Calculated properties

* TS geometry for migration of atomic nitrogen into the CoSi(100) surface terminated by both Co and Si, 5.1 N/nm² (4/cell), weakest-bound adatom, surface ↔ subsurface (≤ 2.15 Å deep), most stable site of each, rest on the surface: rev-vdW-DF2 (remark: the saddle leads to a state with a displaced host atom) vibrational frequency of N in the fixed host (lower of two modes across the path) 242 cm⁻¹, vibrational frequency of N in the fixed host (higher of two modes across the path) 769 cm⁻¹
* activated complex for nitrogen diffusion into the silicon-terminated (021) face of ZrSi2, axes c < a < b, the most weakly bound atom of an adsorbed layer of 4.9 N atoms/nm² (3 per cell), with the others left on the surface, between its most stable site up to 2.58 Å deep and that 2.58 to 5.16 Å deep: rev-vdW-DF2 vibrational frequency of N in the fixed host (lower of two modes across the path) 270 cm⁻¹, vibrational frequency of N in the fixed host (higher of two modes across the path) 855 cm⁻¹